DFT (r2SCAN) gives dissolved Si in Ti-Al compound TiAl3 (space group I4/mmm, No. 139) (chemical-potential range limited by precipitation of the pure elements or by vacancies forming spontaneously, without other compounds as competing phases) (remark: this method missed its lab check; this route is in doubt) an equilibrium activation energy for diffusion by the Al vacancy mechanism, relative to its most stable site (Ti-rich limit) of 2.97 eV and an equilibrium activation energy Q for diffusion via Al vacancies in the Al-rich limit, measured from its lowest-energy site of 3.55 eV.
RPBE on r²SCAN geometries predicts that dissolved Co in Al-Sc compound Al3Sc (space group Pm-3m, No. 221) (chemical-potential range limited by precipitation of the pure elements or by vacancies forming spontaneously, without other compounds as competing phases) (remark: the same calculation in r2SCAN missed its lab check) has an equilibrium activation energy Q for diffusion via Al vacancies in the Al-rich limit, measured from its lowest-energy site of 2.73 eV and an equilibrium activation energy for diffusion by the Al vacancy mechanism, relative to its most stable site (Sc-rich limit) of 2.15 eV.
RPBE on r²SCAN geometries predicts that dissolved Cr in Cu-Al compound CuAl2 (space group I4/mcm, No. 140) (chemical-potential range limited by precipitation of the pure elements or by vacancies forming spontaneously, without other compounds as competing phases) (remark: the same calculation in r2SCAN missed its lab check; this route is in doubt) has an equilibrium activation energy for diffusion by the Al vacancy mechanism, relative to its most stable site (Cu-rich limit) of 1.65 eV and an equilibrium activation energy Q for diffusion via Al vacancies in the Al-rich limit, measured from its lowest-energy site of 2.22 eV.